DFT results

AgLa2Sr (110) (space group No. 99), thickness t = 10.6 Å / r2SCAN meta-GGA / calculated bandgap energy 0.00 eV
MgPSe3, Si substituting for P in a sheet, 7.14% Si / r2SCAN meta-GGA (remark: doubtful: the moment doesn't fit the electron count, so bands are partly filled on this k-mesh) / total magnetization of the cell 0.504 μ_B / highest spin magnetic moment among all atomic sites 0.033 μ_B
InCaGe (space group No. 194), neutral indium monovacancy (V_In), 36-atom host supercell, chemical potentials taken from the elemental phases / r2SCAN meta-GGA / ΔE_f 0.52 eV
TiSn2S4Te2 (space group No. 12) / r²SCAN+D3(BJ) / ρ 4.762 g/cm^3 / ⟨d_NN⟩ 2.579 Å / a-axis lattice constant 14.82 Å / lattice constant b 3.646 Å / c 9.081 Å / ∠(a, c) of the conventional cell 108.1 degrees
W3V2C2N3 (space group No. 156), antimony incorporated on the tungsten sublattice (Sb_W) (site 3 of 3), 1 in every 12 substituted / r2SCAN meta-GGA / a-axis lattice constant 2.860 Å / c 13.86 Å / average of the 6 shortest interatomic distances from the doping site 2.292 Å / volumetric strain based on volume per atom 1.405 %
Al2Ag3Au8 (010) (space group No. 65), thickness t = 14.9 Å / HSE12 / calculated bandgap energy 0.00 eV
Cr2FeSrO8 (space group No. 164), neutral oxygen monovacancy (V_O) (1-fold site), 36-atom host supercell, chemical potentials taken from the elemental phases / r2SCAN meta-GGA (remark: doubtful: the run may have ended in a false, metastable or unconverged electronic or spin state) / ΔE_f 3.39 eV
GaAl2PAs2 (space group No. 44) / DFT (PBEsol) / calculated minimum direct energy gap 1.605 eV
PdNi4 (space group I4/m), (110) surface, 4.0 Å film / r2SCAN meta-GGA / surface energy γ 2.48 J/m²
AlTa4Si (100) (space group No. 97), thickness t = 12.4 Å / WC / vacuum work function 3.92 eV
Ag4Au3 (100) (space group No. 12), thickness t = 12.3 Å / HSE06 hybrid DFT / calculated bandgap energy 0.00 eV
BaPdAg2In4 (space group R-3m), (10-10) surface, 4.0 Å film / BLYP / vacuum work function 3.14 eV
CuCr2Se4 (space group I41/amd) / DFT (PBEsol) / a-axis lattice constant 7.230 Å / c 10.22 Å
Nb2WMo4 (space group R3m) / DFT (PBEsol) / DOS within ~0.4 eV of E_F 0.514 states/eV per atom
PtK2Te2 (space group No. 12), neutral potassium monovacancy (V_K), periodic cell with 35 atoms / r2SCAN meta-GGA / average outward relaxation of the first-neighbor shell around the defect -0.034 Å / maximum host-atom displacement 0.365 Å
Zr6N2O (space group No. 58), neutral nitrogen monovacancy (V_N), periodic cell with 36 atoms / HISS / DOS within ~0.4 eV of E_F 0.432 states/eV per atom